When a single gas-phase pair of neutral As and Kr atoms (energy: CM frame, scattering: classical, potential: repulsive part, state: lowest found) is calculated with scalar-relativistic r2SCAN (remark: not checked against measurements), the momentum-transfer cross section (at 100 eV) is 4.45 Å², the momentum-transfer cross section (at 300 eV) is 2.66 Å², the momentum-transfer cross section (at 1000 eV) is 1.43 Å² and the momentum-transfer cross section (at 3000 eV) is 0.749 Å².
When a Ga atom (bonded to 4 O; to 6 O without the defect; 2.35 Å from the defect) at an O vacancy holding one H (charge +1; as H on metal; the missing O was bonded to 3 In and 1 Ga; nearest metals In at 1.9 Å, In at 2.1 Å, Ga at 2.4 Å, In at 2.4 Å and Ga at 3.3 Å) in a-InGaZnO₄ is calculated with LAK on r2SCAN geometries (remark: such values missed their lab check; a learned potential made the glass; includes a lasting rearrangement of the glass), the quadrupole coupling C_Q of ⁷¹Ga is -16.0 MHz.
We ran r2SCAN+rVV10 with PBEsol's Born charges and ε∞ on TiO₂ with a rutile-type crystal structure ((100) film clamped to the lattice of IrO2, space group Pnn2, the ideal rutile cell's axes, single domain at 0 K and fixed strain) (remark: this method missed its lab check; the cell is polar, so this may be a frozen ferroelectric's response; undoped rutile TiO2 comes out much too soft) and found that its permittivity between fields of ±1 MV/cm (normal to the film) is 85.6, its polarization induced by 1 MV/cm (normal to the film) is 7.49 μC/cm² and its energy density stored at 1 MV/cm (normal to the film) is 3.73 J/cm³.
When tricarbonyl(trimethylenemethane)ruthenium adsorbed on a full inhibitor layer of pyrrole (bound by pyrrole → C4H4N* + ½ H2; 3.9 per nm²) on pristine (100) surface of TiN (slab cell with a surface area of 1.78 nm²) is calculated with transition-state theory on optB88-vdW//r2SCAN+rVV10 (remark: not checked against measurements; with estimated vibrations), the Arrhenius activation energy of molecular desorption (250 °C) is 1.11 eV, the log10 of the rate constant of molecular desorption in s⁻¹ (150 °C) is 6.0, the log10 of the rate constant of molecular desorption in s⁻¹ (250 °C) is 8.6 and the log10 of the rate constant of molecular desorption in s⁻¹ (350 °C) is 10.3.
When gaseous Ru(PhEt) (PhEt: ethylbenzene) is calculated with ωB97M-V//ωB97X-V, the ground-state spin multiplicity is 3.
When interstitial H in amorphous In2O3 (charge +1, as a hydroxyl whose O is bonded to In at 2.20 Å, In at 2.21 Å, In at 2.62 Å, with the next O 1.71 Å from H) is calculated with r²SCAN (remark: a learned potential made the glass; this method's wavenumbers just missed their lab check), the harmonic O-H stretch wavenumber is 3134 cm-1, the O-H bond length is 0.996 Å and the Bader charge of H is 0.61 e.
We ran ωB97M-V//ωB97X-D3(BJ) on the gas-phase dissociative electron attachment e⁻ + SnI → Sn⁻ + I (remark: not checked against measurements) and found that its thermochemical threshold energy at 0 K is 1.55 eV.
We ran PBE0-D3(BJ) on the gas-phase reaction GeCl3(O2CH) → GeHCl3 + CO2 (remark: not checked against measurements) and found that its reaction enthalpy at 298 K is -2.9 kJ/mol and its reaction entropy at 298 K and 1 bar is 139 J/(mol K).